formula & space group & theory & dE_g/dP [meV/GPa] & calculated ∂E$_{g}$/∂(ln V) [eV] & calculated volume deformation potential of the minimum direct band gap [eV] & incompressibility K [GPa] \\
\hline
orthorhombic YNbRh$_{2}$Sb$_{2}$ & Pmn2$_{1}$ & r2SCAN meta-GGA & -0.8 & 0.11 & -0.97 & 129 \\